Simulation summary

According to PBEsol + Landauer transport, the CSL Σ=3 asymmetric tilt boundary in fcc Al, with (441) of one grain facing (225) of the other and a common [1-10] tilt axis (remark: the same calculation in r2SCAN missed its lab check) has a RA product of 0.220 fΩ m², a mean reflection coefficient for electrons arriving from the (441) grain of 23.1 %, a mean reflection coefficient for electrons arriving from the (225) grain of 25.9 % and a Landauer G/A of 1.117 ×10¹⁵ S/m².

At the PBEsol + Landauer transport level, the W2N (fcc metal with ordered N in half of its octahedral holes)(001) / bcc Mo(110) junction (from bottom to top, interface supercell of 3:8 surface cells, strain no more than 2%, close-packed rows 8° off those of the crystal before) (remark: the same calculation in r2SCAN missed its lab check on sharp joins of pure metals; an idealized interface; may not be converged; a lower structure may exist) shows a RA product of 2.95 fΩ m², a mean electron reflectivity (incidence from the lower W2N) of 67.2 %, a mean electron reflection probability for incidence from the upper Mo of 79.5 % and a Landauer G/A of 0.2485 ×10¹⁵ S/m².

According to PBEsol + Landauer transport, the Cu (fcc)/HfSi2 (C49) interface in the (111)/(001) orientation (from bottom to top, interface supercell of 19:4 surface cells, strain no more than 1.9%, close-packed rows 1° off those of the crystal before) (remark: the same calculation in r2SCAN missed its lab check on sharp joins of pure metals; an idealized interface; may not be converged) has a RA product of 5.09 fΩ m², a mean electron reflection probability for incidence from the lower Cu of 86.8 %, a R̄ (incident from the upper HfSi2) of 64.1 % and a Landauer G/A of 0.1481 ×10¹⁵ S/m².

At the PBEsol + Landauer transport level, the D513 Ni2Al3(11-20) / 7 atomic planes of Ta-terminated rock-salt TaN(111) / D513 Ni2Al3(11-20) junction (ordered bottom → top, 4:16:4 lateral supercell, strained ≤2.1%, close-packed directions in parallel) (remark: the same calculation in r2SCAN missed its lab check on sharp joins of pure metals; an idealized interface) shows a RA product of 3.42 fΩ m², a mean electron reflectivity of 66.9 % and a Landauer G/A of 0.1955 ×10¹⁵ S/m².